TiCpNCl3 adsorbed on N/Ti-terminated TiN(100) by rev-vdW-DF2 -> q_ads (Bader) -1.67 e, work function shift on adsorption at 1 adsorbate per 1.34 nm² 0.86 eV, highest harmonic vibrational frequency of the adsorbate 3169 cm-1
CO adsorbed on fluorinated rutile TiO₂(110) with 5.2 terminal and 5.2 bridging F per nm², molecularly adsorbed at 0.87 per nm² by r²SCAN+rVV10 (remark: the surface is metastable, as it has a lower form) -> adsorbate net charge from Bader analysis 0.01 e, shift in the local vacuum level above the surface upon adsorption -0.05 eV
atomic F adsorbed on fluorinated wurtzite ZnO(0001), with 5.6 bridging F per nm², coverage 0.92 per nm² by r²SCAN+rVV10 (remark: the program warned about an electronic state; a self-trapped state could be lower; the gap nearly closes, so it's sensitive to the cell and method; the slab has an unscreened polarization field) -> adsorbate net charge from Bader analysis -0.77 e, shift in the local vacuum level above the surface upon adsorption 0.43 eV, adsorbate magnetic moment, Hirshfeld spin analysis, magnitude 0.00 μ_B
SiH₃SiHSiH₃ adsorbed on the Si-terminated NiSi₂(111) surface by rev-vdW-DF2 -> q_ads (Bader) 0.05 e, work function shift on adsorption at 1 adsorbate per 1.15 nm² -0.09 eV, highest harmonic vibrational frequency of the adsorbate 2148 cm-1
HF on a Ge(100)-(2×1) slab whose dimer atoms each carry one Cl, molecularly adsorbed at 0.78 per nm² by r²SCAN+rVV10 -> adsorbate net charge from Bader analysis -0.06 e, shift in the local vacuum level above the surface upon adsorption -0.11 eV
N₂* on Si-terminated tetragonal MoSi₂(112) precovered with 16.9 Si*/nm², surface cell area 1.24 nm² by rev-vdW-DF2 (remark: the surface itself rearranges; the layer rearranges into a lower form than its reference; the layer has a lower arrangement that the search missed) -> q_ads (Bader) -0.03 e, change in surface work function after adsorption 0.00 eV, highest harmonic vibrational frequency of the adsorbate 2341 cm-1
HNMe2 adsorbed on fluorinated monoclinic HfO2(-111), with 18.3 F per nm², molecularly adsorbed at 0.76 per nm² by r²SCAN+rVV10 (remark: the surface is metastable, as it has a lower form; a bond of the surface opens) -> adsorbate net charge from Bader analysis 0.16 e, shift in the local vacuum level above the surface upon adsorption -0.64 eV
MoOCl₄ adsorbed on Ru(0001) precovered with 1 ML H in fcc hollows, molecularly adsorbed at 0.99 per nm² by r²SCAN+rVV10 -> adsorbate net charge from Bader analysis -0.50 e, Φ(with adsorbate) − Φ(without adsorbate) 1.35 eV, adsorbate magnetic moment, Hirshfeld spin analysis, magnitude 0.59 μ_B
NH2 adsorbed on Mo(110) precovered with 1.1 PhEt per nm², 1.75 nm² cell, PhEt: ethylbenzene by rev-vdW-DF2 -> q_ads (Bader) -0.53 e, change in surface work function after adsorption -0.10 eV, highest harmonic vibrational frequency of the adsorbate 3399 cm-1
adsorbed Al(CH₃CH(CH₃)O)I on Al₃Ti(110) with Al termination by rev-vdW-DF2 -> q_ads (Bader) -0.70 e, work function shift on adsorption at 1 adsorbate per 1.4 nm² -0.21 eV, highest harmonic vibrational frequency of the adsorbate 3017 cm-1
atomic F adsorbed on bare α-quartz SiO2(0001), closed by siloxane bridges, 0.70 adsorbates per nm² by r²SCAN+rVV10 (remark: a bond of the surface opens) -> adsorbate net charge from Bader analysis -0.86 e, shift in the local vacuum level above the surface upon adsorption 0.05 eV, adsorbate magnetic moment, Hirshfeld spin analysis, magnitude 0.00 μ_B
GeH₄ on the pristine bixbyite In₂O₃ (111) surface, molecularly adsorbed at 0.56 per nm² by r²SCAN+rVV10 (remark: at best metastable, as a reacted form is lower in r2SCAN+rVV10) -> adsorbate net charge from Bader analysis 0.05 e, shift in the local vacuum level above the surface upon adsorption -0.27 eV
MoCl5 adsorbed on bare α-Al2O3(0001), coverage 0.73 per nm², intact by r²SCAN+rVV10 (remark: partly dissociated, with a bond stretched by over 18%; at best metastable, as a reacted form is lower in r2SCAN+rVV10; a bond of the surface opens) -> adsorbate net charge from Bader analysis -0.69 e, shift in the local vacuum level above the surface upon adsorption 0.46 eV, adsorbate magnetic moment, Hirshfeld spin analysis, magnitude 1.05 μ_B
SiH2(NEt2)2 adsorbed on bare AlN(10-10), molecularly adsorbed at 0.59 per nm² by r²SCAN+rVV10 (remark: partly dissociated, with a bond stretched by over 18%) -> adsorbate net charge from Bader analysis -0.17 e, shift in the local vacuum level above the surface upon adsorption -0.74 eV
1,2,4-triazole adsorbed on 4H-SiC(0001), with one OH on each top Si atom, molecularly adsorbed at 1.02 per nm² by r²SCAN+rVV10 (remark: an idealized termination) -> adsorbate net charge from Bader analysis 0.03 e, shift in the local vacuum level above the surface upon adsorption 0.31 eV
Co(acac)2 adsorbed on Al/Co-terminated CoAl(110) precovered with 5.0 CH3 per nm², 1.6 nm² cell, acac: acetylacetonate by rev-vdW-DF2 -> q_ads (Bader) -0.10 e, change in surface work function after adsorption 0.07 eV, highest harmonic vibrational frequency of the adsorbate 3104 cm-1
SiH₃SiH₂ on Ni(111) by rev-vdW-DF2 (remark: some starts fell apart, so it may be short-lived) -> q_ads (Bader) 0.26 e, work function shift on adsorption at 1 adsorbate per 0.85 nm² -0.61 eV, highest harmonic vibrational frequency of the adsorbate 2174 cm-1
adsorbed HCl on β-Si₃N₄(0001) terminated with 6.0 Cl plus 6.0 NH per nm², molecularly adsorbed at 0.67 per nm² by r²SCAN+rVV10 -> adsorbate net charge from Bader analysis -0.01 e, shift in the local vacuum level above the surface upon adsorption 0.23 eV
AlH(CH₃) adsorbed on the Cu-precovered Al-terminated θ-CuAl₂(001) surface (21.9 Cu atoms/nm²), surface cell area 1.46 nm² by rev-vdW-DF2 (remark: the surface itself rearranges; a bond is so stretched that an adsorbate may be little more than its pieces; the layer rearranges into a lower form than its reference; an adsorbed state may be short-lived; the layer has a lower arrangement that the search missed; the layer is metastable) -> q_ads (Bader) 0.66 e, change in surface work function after adsorption -0.01 eV, highest harmonic vibrational frequency of the adsorbate 3018 cm-1
adsorbed cyclo-CH₂CHCHCHCHCH on the (110) surface of tungsten by rev-vdW-DF2 -> q_ads (Bader) -1.09 e, work function shift on adsorption at 1 adsorbate per 1.14 nm² -0.92 eV, highest harmonic vibrational frequency of the adsorbate 3077 cm-1
CH₂C(C)NH₂ on Co(0001) by rev-vdW-DF2 -> q_ads (Bader) -0.62 e, work function shift on adsorption at 1 adsorbate per 0.85 nm² -0.93 eV, highest harmonic vibrational frequency of the adsorbate 3532 cm-1
Zr(cyclo[CCHCHCHCH])(N(CH3)2)3 adsorbed on Si-terminated ZrSi2(021) (axes c < a < b) by rev-vdW-DF2 (remark: some starts fell apart, so it may be short-lived) -> q_ads (Bader) -1.15 e, work function shift on adsorption at 1 adsorbate per 1.53 nm² -1.47 eV, highest harmonic vibrational frequency of the adsorbate 3142 cm-1
Ir(CH₂CHCH₂) on Ir(111) by rev-vdW-DF2 -> q_ads (Bader) 0.18 e, work function shift on adsorption at 1 adsorbate per 1.03 nm² -1.01 eV, highest harmonic vibrational frequency of the adsorbate 3114 cm-1
Ti(CH2) adsorbed on Si-terminated C49-TiSi2(021) (axes a < c < b) by rev-vdW-DF2 -> q_ads (Bader) -0.15 e, work function shift on adsorption at 1 adsorbate per 1.36 nm² -0.58 eV, highest harmonic vibrational frequency of the adsorbate 2866 cm-1